First-principles data

PBEsol ΔSCF on r2SCAN+rVV10 geometries run on amorphous HfO₂ surface at a coverage of 6.7 F atoms per nm², surface Hf atom (bonded to 5 O and F, and to F of the adsorbate; 3.1 Å below the adsorbate-free surface's top heavy atom) beside intact adsorbed BF3, areal coverage of 0.84 per square nanometer (remark: its lab check passed, but had no case like this; one small patch, and a learned potential made the glass; the surface is metastable, as it has a lower form; its calibration, in a metal, may not carry over; less sure for a transition metal in a compound) finished: Hf 4f7/2 binding energy (referenced to the vacuum level of the adsorbate-free surface, calibrated to one measured line) = 22.39 eV